DFT results

- Li on Ir's site in amorphous Ir45Ta55, mean over sites: RPBE on r2SCAN geometries (remark: the same calculation in r2SCAN missed its lab check; a learned potential made the glass; only 1 site gave a value; sites were chosen for an easy hop of the host's atom) activation energy of the vacancy hop relative to Ir's own (barrier difference less binding) 0.15 eV